With an optimally tuned hybrid with spin-orbit coupling, we obtain for bismuth vanadium tetraoxide (#40) a calculated band gap of 4.30 eV.

Calculations on diarsenic tritelluride (#36) with G0W0 with spin-orbit coupling yield a calculated band gap of 1.37 eV. Experiment gives As2Te3 (amorphous) an optical gap of 0.82 eV (298 K, Tauc extrapolation, optical absorption).

Calculations on In₄Ba₆NHOF₂₄ (#1) with r2SCAN yield a calculated band gap of 1.77 eV.

With HSE06, we obtain for Al2V2BO8 (P21) a calculated band gap of 1.67 eV.

Calculations on Mg₂BaO₃ (#71) with HSE06 yield a calculated band gap of 4.71 eV.

With r2SCAN, we obtain for Ga₂CuSi₂N₅ (#1) a calculated band gap of 1.09 eV.

Calculations on Mn₂NdGe₂ (#139) with r2SCAN (remark: 4f levels left out) yield a calculated band gap of 0.00 eV.

Calculations on PtMgF₅ (#1) with HSE06 yield a calculated band gap of 2.35 eV.

With r²SCAN+rVV10, we obtain for InGa3Se6 (Cmc21) a calculated band gap of 0.88 eV.

With r2SCAN, we obtain for RhOCl (#216) a calculated band gap of 1.50 eV.

With HSE06, we obtain for V₃Li₂O₅ (#84) a calculated band gap of 0.46 eV.

With r2SCAN, we obtain for Mo₆La₄O₁₉ (#197) a calculated band gap of 0.00 eV.